First-principles data

| Formula | Symmetry | Method | Enthalpy of formation [eV per atom] |
|---|---|---|---|
| Cs5AtCl4 | I4/m | r2SCAN+rVV10 | -2.1 |
| Y3Pd2Cu4 | C2/m, No. 12 | r2SCAN | -0.5 |
| La3Zn4In2 | C2/m, No. 12 | r2SCAN | -0.5 |
| LaBi2IO8 | Cmmm, No. 65 | r2SCAN | -1.4 |
| MgAuGa3 | P21/m, No. 11 | r2SCAN | -0.2 |
| C16H6S6 | C2/c, No. 15 | r2SCAN+rVV10 | 0.2 |
| Tl3Pu2SbSe6 | C2/m, No. 12 | r2SCAN+rVV10 | -1.1 |
| Mg3Pd2 | R-3, No. 148 | r2SCAN | -0.5 |